DFT results

PBE0 predicts that orthorhombic ordered Sc0.5Al0.5N (space group Amm2) has a volume of 10 Å3/atom.
HSE06 gives CaZr2TeO8 (space group Cmmm) (+1.5% biaxial strain in the (001) plane) (remark: without LO-TO splitting) a highest Γ-point phonon frequency of 782 cm⁻¹.
rev-vdW-DF2 predicts that tetragonal Hf-Ta-In compound Hf3TaIn8 (space group I4/mmm) (remark: doubtful: it includes the strain energy of another functional's geometry) has a mixing energy relative to HfIn2 and TaIn2 in the P4/mmm structure of -0.389 meV atom⁻¹.
r2SCAN+D3(BJ) gives Al4GaN5 (space group R-3m) a directional harmonic mean hole mass ⟨1/m_h*⟩⁻¹ of 0.936 m_e.